Computed values

| Crystal | Symmetry | Theory | Bulk modulus K [GPa] |
|---|---|---|---|
| Pt₄Ni₄Ga | I4/mmm | r²SCAN | 227 |